Computed values

- NiPt2Zr3Ge3 in P3m1, ε_biax = +0.5% in the (11-20) plane: PET-OMAD-S (machine-learned potential) volume 18.5 A^3/atom
- GaBa2SbO6 in Fm-3m: hybrid DFT (HSE06) volume 13.0 A^3/atom